Computed values

We ran r²SCAN+rVV10 on the (001) face of As₂S₅ (arsenic(V) sulfide) (space group Fdd2, orthorhombic) (remark: may be polar) and found that its surface energy is 0.29 J m-2. When the (112̄0) face of GaAlTe₂ (space group R3m, rhombohedral) is calculated with r2SCAN, the surface energy is 0.57 J m-2. When the (110) face of high-pressure cubic palladium(II) fluoride is calculated with r2SCAN, the surface energy is 0.85 J m-2. When the (001) face of Cs₃Al₁₂O₅N₉ (space group P4̄2m, tetragonal) is calculated with r²SCAN+rVV10, the surface energy is 0.07 J m-2. When the (111) face of Rh₃In₅Te₂ (space group I4̄3m, cubic) is calculated with PBEsol, the surface energy is 0.72 J m-2. We ran r2SCAN on the (101̄0) face of WNi₂P₄ (space group P6̄m2, hexagonal) (nonmagnetic calculation) and found that its surface energy is 1.24 J m-2. When the (111) surface of Er2RhSi3 (space group Fmmm) is calculated with r²SCAN+rVV10, the surface energy is 1.51 J m-2. When the (001) face of Ba₃Lu₂O₆ (space group I4/mmm, tetragonal) is calculated with r2SCAN, the surface energy is 0.70 J m-2. When the (101) face of CaSn(PO₄)₂ (space group C2/m, monoclinic) is calculated with r2SCAN, the surface energy is 0.77 J m-2. We ran r2SCAN on the (10-1) surface of BiMg16Sb7N24 (space group Pm) and found that its surface energy is 1.50 J m-2. When the (111) face of LaRu₂SnN (space group Cmcm, orthorhombic) is calculated with r2SCAN, the surface energy is 1.42 J m-2. We ran r²SCAN+rVV10 on the (10-14) surface of Li2BaMg2GeTe2 (space group R-3m) and found that its surface energy is 0.46 J m-2. When the (202̄1) face of AlTaN₂ (space group P6₃mc, hexagonal) is calculated with r2SCAN (remark: may be polar), the surface energy is 2.14 J m-2. We ran r2SCAN on the (112̄0) face of TiSn₂ (space group P6₂22, hexagonal) and found that its surface energy is 1.00 J m-2. When the (10-12) surface of Ti2CrC3 (space group P63/mmc) is calculated with r2SCAN, the surface energy is 2.47 J m-2. We ran r²SCAN+rVV10 on the (130) face of Al₂SbAs (space group Pmn2₁, orthorhombic) and found that its surface energy is 0.73 J m-2. We ran r2SCAN on the (001) face of Ta₇MoSi₁₆ (space group P222, orthorhombic) and found that its surface energy is 2.23 J m-2. When the (0001) surface of Zr2(OH)2C (space group R-3m) is calculated with r²SCAN+D4, the surface energy is 0.24 J m-2. We ran r2SCAN on the (101̄1) face of Sr₃Ca₃RhPd₂ (space group P6̄, hexagonal) and found that its surface energy is 0.62 J m-2. When the (01-15) surface of Ti2RuIr2Ge2 (space group R3m) is calculated with r2SCAN (remark: may be polar), the surface energy is 2.10 J m-2. We ran r²SCAN+rVV10 on the (102) surface of CuHgBeAlTe4 (space group I-4) and found that its surface energy is 0.45 J m-2. When the (131) face of Mg₂Ni₃O₆ (space group C2/m, monoclinic) is calculated with r2SCAN, the surface energy is 1.04 J m-2. We ran r2SCAN on the (100) face of ScMoGaGe₃ (space group C2, monoclinic) and found that its surface energy is 1.22 J m-2. When the (011) face of CuP₁₅ (space group P2₁/c, monoclinic) is calculated with r2SCAN, the surface energy is 0.10 J m-2. When the (101) face of LiPr₂TaO₆ (space group P2₁/c, monoclinic) is calculated with r2SCAN, the surface energy is 1.06 J m-2. We ran r2SCAN on the (010) face of PdIn₁₄Ge₆S₂₈ (space group P1, triclinic) (remark: perhaps lowered by a distortion) and found that its surface energy is 0.32 J m-2. When the (0001) face of Y₆Zr₃N₈F₂ (space group R3̄m, rhombohedral) is calculated with LDA, the surface energy is 0.16 J m-2. We ran r2SCAN on the (010) face of Zr₄NbSi₄ (space group Pnma, orthorhombic) and found that its surface energy is 1.63 J m-2. When the (001) face of AsTe₅ (space group Cmmm, orthorhombic) is calculated with r²SCAN+rVV10, the surface energy is 0.32 J m-2. We ran r²SCAN+rVV10 on the (011̄1) face of AgScTe₂ (space group P3m1, trigonal) and found that its surface energy is 0.39 J m-2. When the (100) face of RhPt₄ (space group I4/m, tetragonal) is calculated with r2SCAN, the surface energy is 2.15 J m-2. When the (112̄) face of Y₅Ta₂O₁₂ (space group C2/m, monoclinic) is calculated with r2SCAN, the surface energy is 0.98 J m-2.